β-Si3N4 (0001) with surface densities of 6.0 nm⁻² for NH2 and 6.0 nm⁻² for NH, surface N atom (bonded to 2 H and Si, and to Al of the adsorbate; donating an H bond to N; level with the adsorbate-free surface's top heavy atom; one of 2 alike) beside the adsorbed product of the step N-AlMe2* + NH3 → N-AlMe(NH2)* + CH4 (earlier: AlMe3 monomer binds at N-H and loses Me as CH4), surface coverage 0.67 nm⁻²
functional: PBEsol ΔSCF on r2SCAN+rVV10 geometries
remark: its lab check passed, but had no case like this; the product may have lower forms
N 1s core-electron binding energy (CEBE) from the adsorbate-free substrate's vacuum level on a scale anchored to one measured line: 402.82 eV
ΔBE(N 1s) vs. the substrate peak: 2.27 eV